{"compound": "CaBaSbF7", "space_group": "P2_1/c", "method": "r2SCAN", "heat of formation [eV per atom]": -3.50}
{"compound": "Ag3PO4", "space_group": "C2/c", "method": "r2SCAN", "heat of formation [eV per atom]": -1.23, "expt.": "Ag3PO4 (cubic, P-43n): formation enthalpy = -990 kJ/mol (298 K)"}
{"compound": "GaTe", "space_group": "R3m", "method": "r2SCAN+rVV10", "heat of formation [eV per atom]": -0.41, "expt.": "GaTe (C2/m): formation enthalpy = -78.8 kJ/mol (298 K, calorimetry)"}
{"compound": "Cu3Ni(OH)6Cl2", "space_group": "R-3m", "method": "r2SCAN+U", "heat of formation [eV per atom]": -1.04}
{"compound": "K3InP2", "space_group": "Ibam", "method": "r2SCAN+rVV10", "heat of formation [eV per atom]": -0.53}
{"compound": "VNaCs2Cl6", "space_group": "Fm-3m", "method": "r2SCAN+U+rVV10", "heat of formation [eV per atom]": -2.02}
{"compound": "MoW2Te4Se2", "space_group": "P3m1", "method": "r2SCAN+rVV10", "heat of formation [eV per atom]": -0.29}
{"compound": "PrRu2P2", "space_group": "I4/mmm", "method": "r2SCAN", "heat of formation [eV per atom]": -1.11}
{"compound": "Sr2AlO4", "space_group": "I4/mmm", "method": "r2SCAN", "heat of formation [eV per atom]": -2.91}
{"compound": "Mg4B6O12S", "space_group": "I-43m", "method": "r2SCAN", "heat of formation [eV per atom]": -2.68}
{"compound": "Ni2Ge3O8", "space_group": "C2/m", "method": "r2SCAN+U", "heat of formation [eV per atom]": -1.66}
{"compound": "SnPr2S5", "space_group": "Pbam", "method": "r2SCAN", "heat of formation [eV per atom]": -1.69}
{"compound": "Sr5Ge2N6", "space_group": "C2/c", "method": "r2SCAN", "heat of formation [eV per atom]": -0.81}
{"compound": "Al2CS", "space_group": "I-42d", "method": "r2SCAN", "heat of formation [eV per atom]": -0.72}
{"compound": "RhNiAs", "space_group": "P4/nmm", "method": "r2SCAN", "heat of formation [eV per atom]": -0.43}
{"compound": "RhYTeO6", "space_group": "P-31c", "method": "r2SCAN", "heat of formation [eV per atom]": -1.92}